Simulation summary

We ran a constant relaxation time in r2SCAN with spin-orbit coupling on SrCuAs [P6_3/mmc, No. 194] (temperature: 300) and found that its S (undoped, T = 300 K) is 60 uV/K.